Calculated properties

r²SCAN+U predicts that Na4CoPd3O8 [C2/m, No. 12] has a N_V (300 K) of 9.3e+19 per cm³, an energy separation to the next valence band of the same spin of 0.13 eV and a ΔE to VB top of opposite spin of 0.06 eV.
DFT (r2SCAN) predicts that CePuO4 [R-3m, No. 166] has a N_V (300 K) of 1.8e+20 per cm³, an energy separation to the next valence band of the same spin of 0.28 eV and a ΔE to VB top of opposite spin of 1.45 eV.
r²SCAN+U gives cerium bromide [P63/m, No. 176] a N_V (300 K) of 1.8e+21 per cm³, an energy separation to the next valence band of the same spin of 0.00 eV and a ΔE to VB top of opposite spin of 0.59 eV.
r²SCAN+rVV10 gives RbEuBr3 [I4/mcm, No. 140] a N_V (300 K) of 1.5e+21 per cm³ and an energy separation to the next valence band of the same spin of 0.00 eV.
r²SCAN+rVV10 gives Li2ScNpTe4 [P2/m] a N_V (300 K) of 1.3e+19 per cm³, an energy separation to the next valence band of the same spin of 0.03 eV and a ΔE to VB top of opposite spin of 0.87 eV.
r²SCAN+U gives K2CePuO4 [P2/m] a N_V (300 K) of 2e+21 per cm³ and an energy separation to the next valence band of the same spin of 0.00 eV.
r²SCAN+U predicts that LaFe2SnO6 [P1, No. 1] has a N_V (300 K) of 5.8e+20 per cm³, an energy separation to the next valence band of the same spin of 1.28 eV and a ΔE to VB top of opposite spin of 1.06 eV.
DFT (r2SCAN) gives Rb3Y3NpO8 [R-3m, No. 166] a N_V (300 K) of 2.3e+21 per cm³, an energy separation to the next valence band of the same spin of 0.00 eV and a ΔE to VB top of opposite spin of 2.47 eV.
r²SCAN+U+rVV10 predicts that RbCoFeCl6 [C2, No. 5] has a N_V (300 K) of 4.9e+20 per cm³, an energy separation to the next valence band of the same spin of 0.00 eV and a ΔE to VB top of opposite spin of 0.04 eV.
r²SCAN+U gives K2MnVF6 [Fm-3m, No. 225] a N_V (300 K) of 3.6e+21 per cm³, an energy separation to the next valence band of the same spin of 0.00 eV and a ΔE to VB top of opposite spin of 2.08 eV.
DFT (r2SCAN) gives Na3MnV3S8 [R-3m] a N_V (300 K) of 1.7e+20 per cm³, an energy separation to the next valence band of the same spin of 0.17 eV and a ΔE to VB top of opposite spin of 0.71 eV.
r²SCAN+U+rVV10 gives CsCoRhCl6 [C2, No. 5] a N_V (300 K) of 2.7e+20 per cm³, an energy separation to the next valence band of the same spin of 0.02 eV and a ΔE to VB top of opposite spin of 0.04 eV.
DFT (r2SCAN) predicts that K2NiVS4 [Fddd, No. 70] has a N_V (300 K) of 2e+20 per cm³, an energy separation to the next valence band of the same spin of 0.00 eV and a ΔE to VB top of opposite spin of 0.32 eV.
r²SCAN+U predicts that Li2CrV(P2O7)2 [P1, No. 1] has a N_V (300 K) of 7.7e+20 per cm³, an energy separation to the next valence band of the same spin of 0.15 eV and a ΔE to VB top of opposite spin of 1.54 eV.
r²SCAN+U+rVV10 gives Rb2CoCl4 [Pnma] a N_V (300 K) of 2.4e+20 per cm³, an energy separation to the next valence band of the same spin of 0.00 eV and a ΔE to VB top of opposite spin of 0.07 eV.
DFT (r2SCAN) gives Eu2BN2I [R-3m] a N_V (300 K) of 2e+21 per cm³, an energy separation to the next valence band of the same spin of 0.00 eV and a ΔE to VB top of opposite spin of 2.85 eV.
r²SCAN+U predicts that Mn2GaCr3O8 [R-3m, No. 166] has a N_V (300 K) of 6.1e+19 per cm³, an energy separation to the next valence band of the same spin of 0.00 eV and a ΔE to VB top of opposite spin of 0.20 eV.
r²SCAN+U+rVV10 gives Na2CeMnCl8 [P2/m, No. 10] a N_V (300 K) of 1.9e+20 per cm³, an energy separation to the next valence band of the same spin of 0.49 eV and a ΔE to VB top of opposite spin of 0.74 eV.
DFT (r2SCAN) gives CuZnPdF6 [P-31c, No. 163] a N_V (300 K) of 7.4e+19 per cm³, an energy separation to the next valence band of the same spin of 0.15 eV and a ΔE to VB top of opposite spin of 0.84 eV.
r²SCAN+U predicts that Cs2CaMnF6 [Fm-3m, No. 225] has a N_V (300 K) of 1.7e+21 per cm³, an energy separation to the next valence band of the same spin of 0.00 eV and a ΔE to VB top of opposite spin of 2.71 eV.
DFT (r2SCAN) predicts that Sr2EuCu2GaO7 [Ima2] has a N_V (300 K) of 8.9e+19 per cm³, an energy separation to the next valence band of the same spin of 0.00 eV and a ΔE to VB top of opposite spin of 0.01 eV.
DFT (r2SCAN) gives Na2SrNpO4 [P2/m] a N_V (300 K) of 4e+20 per cm³, an energy separation to the next valence band of the same spin of 0.09 eV and a ΔE to VB top of opposite spin of 2.27 eV.
r²SCAN+U predicts that Sr2Ca6Mn7TiO24 [P1, No. 1] has a N_V (300 K) of 2.1e+20 per cm³, an energy separation to the next valence band of the same spin of 0.01 eV and a ΔE to VB top of opposite spin of 0.04 eV.
r²SCAN+rVV10 gives Ag2U3S8 [C2/m, No. 12] a N_V (300 K) of 1.9e+20 per cm³, an energy separation to the next valence band of the same spin of 0.38 eV and a ΔE to VB top of opposite spin of 0.41 eV.